Computed values

- the gas-phase dissociative electron attachment e⁻ + TaCl4(acac) → TaCl4 + acac⁻, acac: acetylacetonato: r2SCAN-D4//ωB97X-D3(BJ) (remark: not checked against measurements) thermochemical threshold energy at 0 K 1.69 eV
- gas-phase reaction e + SnOF → SnO + F⁺ + 2e: B2GP-PLYP-D3(BJ)//ωB97X-D3(BJ) (remark: not checked against measurements) thermochemical threshold energy at 0 K 20.12 eV
- gas-phase dissociative electron attachment e⁻ + SnMe3(acac) → SnMe2(acac) + CH3⁻, acac: acetylacetonato: B2GP-PLYP-D3(BJ)//ωB97X-D3(BJ) (remark: not checked against measurements) thermochemical threshold energy at 0 K 2.81 eV
- the gas-phase dissociative electron attachment e⁻ + MoO2(NMe2) → MoO2 + NMe2⁻: PBE0-D3(BJ)//ωB97X-D3(BJ) (remark: not checked against measurements) thermochemical threshold energy at 0 K 3.39 eV